Within DFT-LDA, HfNi2P2 (P-3m1) (remark: doubtful: the average over energy may be far from the value at the Fermi level itself, and can even change the other way) is found to have an average DOS within approximately ±0.2 eV of the Fermi level of 0.708 states/eV per atom.

Within DFT (PBEsol), tetragonal Ag2Ge2Sr (I4/mmm, tetragonal) (constrained to the SrNi2Ge2 lattice) is found to have an average DOS within approximately ±0.2 eV of the Fermi level of 0.250 states/eV per atom, a direction-averaged Drude plasma frequency of 5.773 eV, an unscreened plasma energy in the basal plane of 5.468 eV, an ωp ∥ c of 6.340 eV, a direction-averaged ρλ of 14.33 10⁻¹⁶ Ω m² and a resistivity–mean free path product in the basal plane of 15.89 10⁻¹⁶ Ω m².

Within WC, trigonal AgIr2Ru3 (P3m1, trigonal) is found to have an average DOS within approximately ±0.2 eV of the Fermi level of 0.977 states/eV per atom.

Within r2SCAN+SOC, tetragonal Cu3GeY (P4mm, tetragonal) is found to have an average DOS within approximately ±0.2 eV of the Fermi level of 0.445 states/eV per atom.